{"compound": "Ge hopping along Si⁰-Si³⁺-O at a Si(001)/SiO2 interface, model A (entry 1: Si-Si 2.39 Å, Si-O-Si 118°) at +3.2% strain", "method": "r²SCAN (CP2K, relaxed, spin orbit: False)", "hop reaction energy (E_FS − E_IS) [eV]": 1.67}
{"compound": "Si hopping along O-Si⁴⁺-O in amorphous SiO2, model A (around 12: Si-O-Si 123° and 154°)", "method": "DFT-HSE06", "hop reaction energy (E_FS − E_IS) [eV]": 1.45}
{"compound": "F hopping along Si³⁺-O-Si³⁺ at a Si(110)/SiO2 interface, model D (across 13: Si-O-Si 137°) with charge +1", "method": "HSE06 (VASP, on relaxed structures, arrangements: 3)", "hop reaction energy (E_FS − E_IS) [eV]": 0.270}
{"compound": "Se jump along Si(0)-Si(II)-O in model B of the Si(001)–SiO2 interface strained by -1.5% (entry no. 21, Si-Si distance 2.35 Å, Si-O-Si angle 142°)", "method": "r²SCAN (VASP, relaxed, arrangements: 3)", "hop reaction energy (E_FS − E_IS) [eV]": 2.65}